{"formula": "MgTiAuAg", "sg": "F-43m", "case": "(110) surface, 9.1 Å film", "xc": "HSE06", "computed band gap [eV]": 0.00}
{"formula": "AlRhCa2", "sg": "R3m", "case": "(11-20) face, 6.3 Å film", "xc": "PBEsol", "remark": "doubtful", "density of states within about 0.2 eV of the Fermi level [states/eV per atom]": 0.802}